LiBe2GaSe4 (space group I-4, #82) by hybrid DFT (HSE06) => E_f -0.96 eV/atom